{"formula": "P3Se2TeY6", "sg": "P-1", "case": "selenium-site sulfur, 1 of 6 replaced", "xc": "DFT (LDA)", "remark": "doubtful: it includes the strain energy of another functional's geometry", "substitution energy [eV]": -0.5}
{"formula": "GePtSn", "sg": "F-43m", "case": "germanium-site arsenic, 1 of 8 replaced", "xc": "DFT (r2SCAN)", "substitution energy [eV]": 0.3}
{"formula": "As2BiSr5", "sg": "Fmmm", "case": "arsenic-site zinc, 1 of 8 replaced", "xc": "DFT (r2SCAN)", "substitution energy [eV]": 3.6}
{"formula": "Ta2WV3C6", "sg": "P-1", "case": "Ti substituting for V (site 2 of 2), 1 in 6", "xc": "hybrid DFT (HSE06)", "substitution energy [eV]": -1.4}
{"formula": "Al3Hf2W", "sg": "R-3m", "case": "aluminum-site silicon, 1 of 12 replaced", "xc": "DFT (PBEsol)", "substitution energy [eV]": -0.4}
{"formula": "Ba2Bi3Pd4Sb", "sg": "C222", "case": "bismuth-site lead (4-fold site), 1 of 9 replaced", "xc": "r2SCAN+SOC", "remark": "doubtful: it includes the strain energy of another functional's geometry", "substitution energy [eV]": 0.0}
{"formula": "F6PdRu", "sg": "R-3", "case": "ruthenium-site chromium, 1 of 4 replaced", "xc": "r2SCAN+rVV10", "remark": "doubtful: the run may have ended in a false, metastable or unconverged electronic or spin state", "substitution energy [eV]": -4.5}
{"formula": "B3P2Sb", "sg": "P3m1", "case": "phosphorus-site silicon (site 4 of 4), 1 of 16 replaced", "xc": "vdW-DF2", "remark": "doubtful: it includes the strain energy of another functional's geometry", "substitution energy [eV]": 0.6}